Computed values

transition-state theory on HSE06-D3(BJ)//r2SCAN+rVV10 run on slab of Ge(111) whose top-layer atoms are each capped with one H, etch step (*Ge)GeH(OH)2 → *GeH + Ge(OH)2(g) (Ge(OH)2 leaving), cell area 1.25 nm² (remark: r2SCAN+rVV10 missed its lab check on barriers) finished: log (base 10) of the elementary rate constant for barrier crossing, in 1/s, at a temperature of 25 °C = -19.0, log (base 10) of the elementary rate constant for barrier crossing, in 1/s, at a temperature of 250 °C = -5.0, log (base 10) of the elementary rate constant for barrier crossing, in 1/s, at a temperature of 600 °C = 2.4
DFT-r2SCAN run on B4 zinc(II) oxide, N–Cu defect pair (NO–CuZn), ground-state configuration in each charge state (remark: one charge would lose its carrier to a band; not checked against measurements) finished: transition level ε(2+/0) measured from the VBM = -0.38 eV, linear pressure coefficient of ε(+2/0) − E_VBM = -59 meV/GPa, pressure coefficient of EC − ε(+2/0) = 69 meV/GPa